Computed values

Crystal; Symmetry; Case; Theory; Strain component in the direction normal to (0001) [%]
Hg2Zn4S5Se; R3m; -1% biaxial strain in the (0001) plane; HSE06; 0.694
SnSi3; R-3m; +1.5% biaxial strain in the (0001) plane; r²SCAN; -0.594